DFT results

Crystal, Symmetry, Theory, Result
MgSb₂Se₄, C2/m, hybrid DFT (HSE06), calculated band gap Eg 0.91 eV
Cs₂RbZrOF₅, I4mm, DFT (r2SCAN), density of states effective mass for electrons 0.50 mₑ; effective density of states for electrons at T = 300 K 8.9e+18 cm^-3; gap to the next-higher conduction band 0.13 eV; mh* 3.4 mₑ; hole density-of-states effective mass 18 mₑ; NV (300 K) 1.9e+21 cm^-3